manganese monoboride (I41/amd), vanadium substitutional on Mn, on 1 of 16 sublattice sites by DFT (r2SCAN) -> length of lattice vector a 2.961 angstrom, unit cell dimension c 15.38 angstrom, average nearest-neighbor distance at the 7-coordinate dopant site 2.213 angstrom, relative change in volume per atom 0.376 %
VMo2 (Cmcm), (010) surface, 13.0 Å film by r²SCAN+SOC -> density of states within about 0.2 eV of the Fermi energy 0.687 states/eV per atom
Cr3Ru(1 1 0) (P4/mmm), film 8.0 angstroms in thickness by DFT (r2SCAN) (remark: doubtful) -> magnetic moment 0.52 μ_B/atom
Sr4Pb4SiGe3 (Pm) by MACE-MPA-0 (machine-learned potential) -> formation energy from the elements -0.33 eV/atom
LaYO2 (R-3m) by rVV10 (remark: doubtful: it includes the strain energy of another functional's geometry) -> formation energy from the elements -3.06 eV/atom
MgZn2S2Se (Imm2), (010) surface, 11.8 Å film by r²SCAN+D3(BJ)-ATM -> specific surface energy 0.65 J/m^2
SnZnS2 (Cm), sheet, 1 layer by rVV10 -> cleavage energy 0.45 J/m^2
TaSSe, Br substituting for S in a sheet, 1 in 12 by MACE-MPA-0 (machine-learned potential) -> ΔE_sub 0.11 eV
TiCuSb (I4/mmm) by DFT (PBEsol) -> formation energy from the elements -0.28 eV/atom
Ga2Mg5Bi (I4/mmm) by hybrid DFT (HSE06) (remark: doubtful: it includes the strain energy of another functional's geometry) -> ΔH_mix relative to GaBi3 (Pm-3m) and GaMg3 (Pm-3m) -24.07 meV/atom
ordered WSe1.5Te0.5 (Pmm2), Cl substitutional on Te (Cl_Te), on 1 of 4 sublattice sites by DFT (LDA) (remark: doubtful: it includes the strain energy of another functional's geometry) -> ΔE_sub -0.48 eV
Mg4SiGeO8 (Pmc21) by rigid-ion Morse (force field) -> transverse wave speed cT in a polycrystalline solid 3.927 km/s, θD from elastic constants 589.0 K
NbWPd2Si2(0 1 0) (P21/m), film 5.5 angstroms in thickness by DFT (PBEsol) -> specific surface energy 2.49 J/m^2
chalcopyrite magnesium silicon arsenide (I-42d), Mn substitutional on Si (Mn_Si), on 1 of 8 sublattice sites by PBEsol+SOC -> net μ_spin per cell 3.005 Bohr magnetons, largest single-site spin moment (m_max) 3.180 Bohr magnetons, maximum on-site orbital magnetic moment (absolute value) 0.031 Bohr magnetons
K2TcF6 (P-3) by OFR2 (remark: doubtful: the average over energy may be far from the value at the Fermi level itself, and can even change the other way) -> density of states within about 0.4 eV of the Fermi energy 0.920 states/eV per atom
LaSnBi2 (P4/mmm), neutral Bi self-interstitial (Bi_i), 32-atom simulation cell by DFT (r2SCAN) -> largest displacement magnitude among host-lattice atoms 3.215 angstrom
NbMoAs4 (P2/m) by mBEEF -> density of states within about 0.4 eV of the Fermi energy 0.344 states/eV per atom
MnAuCuAl (F-43m), (110) surface, 8.6 Å film by TASK -> density of states within about 0.2 eV of the Fermi energy 0.305 states/eV per atom, largest single-site spin moment (m_max) 4.385 Bohr magnetons
HgN2 (C2/m) by hybrid DFT (HSE06) (remark: doubtful: it includes the strain energy of another functional's geometry) -> formation energy from the elements 0.07 eV/atom
Mg2NiSO3 (Amm2) by hybrid DFT (HSE06) (remark: doubtful: it includes the strain energy of another functional's geometry) -> ΔH_mix relative to Mg2NiO4 (Cmmm) and Mg2NiS4 (Cmmm) -4.979 meV/atom
ordered Hf0.5Ti0.5SiO4 (P3), neutral Si-site vacancy (V_Si) (site 2 of 2), 36-atom simulation cell by DFT (r2SCAN) -> computed max. energy gap near EF 2.762 eV, computed occupied-unoccupied gap 2.762 eV
MgHfIr2(1 1 0) (Fm-3m), film 8.9 angstroms in thickness by DFT (PBEsol) -> specific surface energy 2.24 J/m^2
L12 Ni3Ge by DFT (PBEsol) -> density of states within about 0.4 eV of the Fermi energy 0.686 states/eV per atom
Sc8GeAs5 (I-4), neutral Sc-site vacancy (V_Sc) (site 2 of 2), 28-atom simulation cell by DFT (PBEsol) -> density of states within about 0.4 eV of the Fermi energy 0.739 states/eV per atom
KAgSe (P4/nmm), (100) surface, 8.9 Å film by r²SCAN+D3(BJ)-ATM -> specific surface energy 0.50 J/m^2
NbPt2Se2STe3 (Cm) by hybrid DFT (HSE06) (remark: doubtful: it includes the strain energy of another functional's geometry) -> formation energy from the elements -0.48 eV/atom
Ni6ZnAl8 (R-3), neutral Ni-on-Al antisite (Ni_Al) (6-fold site), 60-atom simulation cell, with respect to the elemental phases by DFT (PBEsol) -> formation energy E_f 1.68 eV
PtCu2Al(1 0 0) (I-4m2), film 5.6 angstroms in thickness by hybrid DFT (HSE06) (remark: doubtful) -> work function φ 4.62 eV
MgZr2Al (P4/mmm), neutral interstitial Ar atom (Ar_i), 36-atom simulation cell by DFT (PBEsol) -> density of states within about 0.4 eV of the Fermi energy 0.733 states/eV per atom
Ni3AgSn2Sb(0 1 0) (Cm), film 6.2 angstroms in thickness by DFT (r2SCAN) -> work function φ 4.44 eV
La3PAs2(0 0 1) (Immm), film 19.3 angstroms in thickness by BEEF-vdW -> density of states within about 0.2 eV of the Fermi energy 0.227 states/eV per atom
Mg5Ni (P4/mmm) by PET-OMat-S (machine-learned potential) -> Hill shear modulus 23.39 GPa, E_Hill 59.30 GPa, elastic stiffness coefficient c11 76.13 GPa, elastic stiffness coefficient c12 21.90 GPa, elastic stiffness coefficient c13 35.15 GPa, elastic stiffness coefficient c33 49.46 GPa